We ran DFT-HSE06 on SrYAl2 [Amm2] (remark: doubtful: it relaxed to a cell whose proportions differ from the given one's by over 8%) and found that its bulk modulus is 41 GPa.
We ran v2-sregTM on Pb4SSeTe2 [R-3m] (remark: doubtful) and found that its hole mass (harmonic mean over directions) is 0.144 m_e.
When L12 HfPt3 is calculated with RPA@PBEsol (remark: doubtful: it includes the strain energy of another functional's geometry), the energy of formation is -1.14 eV per atom. Measurements on HfPt3 (P63/mmc) find a formation enthalpy of -513 kJ/mol, or -1.33 eV/atom (298 K).
We ran PET-OMAD-S+D3(BJ) (machine-learned potential) on InGa5BAs7 [R3m] (+3% uniaxial strain along [0001]) and found that its lowest optical phonon at the zone centre (negative if imaginary) is 30.06 cm⁻¹.